Crystal  Symmetry  System  Theory  Remark  Result
ZrPdGe  P-6m2  -  DFT (PBEsol)  -  average volume per atom 16.8 A^3/atom
PdTeO3  P2_1/m  +1% biaxial strain in the (001) plane  DFT-LDA  -  computed E_g (direct) 0.797 eV
CaGeSeO6  P312  -  WC  doubtful: it includes the strain energy of another functional's geometry  E_form -1.66 eV/atom
calcium gold cadmium antimonide Ca3Au2Cd2Sb4  P-3m1  -  DFT (r2SCAN)  -  density 6.813 g cm⁻³; average distance from each atom to its closest neighbor 2.924 Å; lattice constant a 4.662 Å; c lattice constant 15.87 Å; average nearest-neighbor distance at the 4-coordinate Cd site 2.905 Å